First-principles data

compound & space group & case & method & remark & result \\
\hline
Si-I & - & chromium interstitial paired with substitutional carbon, charge q = 0, electron spin 2, symmetry ≈ Cs & DD-PBE0 on HSE06 geometries & - & total spin-up minus spin-down population of the C atoms -0.03 electrons; total spin-up minus spin-down population of the Cr atoms 3.41 electrons; total spin-up minus spin-down population of the Si atoms 0.62 electrons \\
4H-SiC & P6₃mc, hexagonal & nickel interstitial, 4H, q = +2, S = 1, approx. C3v & hybrid DFT (HSE06) & - & total spin-up minus spin-down population of the C atoms 0.50 electrons; total spin-up minus spin-down population of the Ni atoms 1.30 electrons; total spin-up minus spin-down population of the Si atoms 0.20 electrons \\
alpha-quartz SiO₂ & P3₂21, trigonal & carbon-for-silicon substitution, q = -1, S = 1/2, approximately C1 symmetry & hybrid DFT (HSE06) & this charge is never the stable one & total spin-up minus spin-down population of the C atoms 0.67 electrons; total spin-up minus spin-down population of the O atoms 0.30 electrons; total spin-up minus spin-down population of the Si atoms 0.03 electrons \\
C & Fd-3m, cubic & vacancy paired with substitutional oxygen, net charge -1, electron spin 3/2, roughly Cs local symmetry & hybrid DFT (HSE06) & the ground state is unsure & total spin-up minus spin-down population of the C atoms 2.87 electrons; total spin-up minus spin-down population of the O atoms 0.13 electrons \\